Simulation summary

Q: What does a mean-field microkinetic model on r2SCAN+rVV10//rev-vdW-DF2 (worse than guessing on published processes) give for thermal ALD of ruthenium on Ru(0001) with ruthenocene as the precursor and O$_{3}$ as the co-reactant (doses: 10 Pa for 2 s then 100 Pa for 10 s, with 5 s purges) (remark: this model missed its lab check; the model has no sink for the precursor's carbon, so any that stays limits growth; self-limited growth, with solid RuO2 favoured)?
A: The net per-cycle Ru growth at 300 °C is 1.9 atoms/nm².